Computed values

We ran r²SCAN on a neutral chlorine monovacancy (V<sub>Cl</sub>) in Fr<sub>2</sub>AgBiCl<sub>6</sub> (Fm-3m) (30-atom cell, from the pure elements) and found that its formation energy is 3.08 eV. When an antimony-for-phosphorus substitution (Sb<sub>P</sub>) in ordered AlP<sub>0.25</sub>As<sub>0.75</sub> (I-42m) (1 in 5) is calculated with r2SCAN+rVV10, the calculated widest gap near the Fermi level is 1.617 eV and the calculated gap between filled and empty levels is 1.617 eV. We ran r2SCAN+SOC on an indium-for-aluminum substitution (In<sub>Al</sub>) (3-fold site) in Ba<sub>3</sub>Al<sub>5</sub> (P6<sub>3</sub>/mmc) (1 in 20) and found that its substitution energy is -0.52 eV. When V<sub>2</sub>W<sub>5</sub>C<sub>2</sub>N<sub>5</sub> (P3m1) is calculated with vdW-DF3-opt2 (remark: doubtful: it includes the strain energy of another functional's geometry), the formation energy is -0.60 eV/atom. When NaCdAs(001) surface (Pnma) (8.0 Å film) is calculated with r²SCAN, the electron affinity is 2.77 eV. We ran r2SCAN+D3(BJ) on the (110) surface of Ca3Mg4Sc (P4/mmm) (5.3 Å film) and found that its surface energy is 0.79 J/m2. When a silicon-for-gallium substitution (Si<sub>Ga</sub>) in BaZnGa (P-6m2) (1 in 8) is calculated with r²SCAN, the lattice constant a is 4.379 Å, the lattice constant c is 5.141 Å, the mean distance from the doped site to its 3 nearest neighbours is 2.455 Å and the change in volume per atom is -0.764 %. We ran r2SCAN+rVV10 on La<sub>2</sub>BiFeO<sub>6</sub> (R3) and found that its largest spin moment on one atom is 4.068 μB. We ran r2SCAN+SOC on PdAuIn<sub>2</sub>(10-10) surface (P-3m1) (14.5 Å film) (remark: doubtful: it includes the strain energy of another functional's geometry) and found that its surface energy is 0.77 J/m2. We ran PBEsol+DMFT on YHfCo<sub>4</sub> (F-43m) and found that its largest lasting moment of a d shell in the paramagnet is 0.321 μB and its largest instantaneous moment of a d shell is 1.498 μB. When Fe<sub>3</sub>CoPtNi<sub>3</sub> (Fmmm) is calculated with MS1, the density of states within about 0.4 eV of the Fermi level is 0.622 states/eV per atom, the spin polarisation near the Fermi level is -47.91 % and the largest spin moment on one atom is 2.999 μB. When a sulfur-for-tellurium substitution (S<sub>Te</sub>) in SrPdTe (P6<sub>3</sub>/mmc) (1 in 18) is calculated with HSE, the calculated widest gap near the Fermi level is 0.497 eV and the calculated gap between filled and empty levels is 0.497 eV.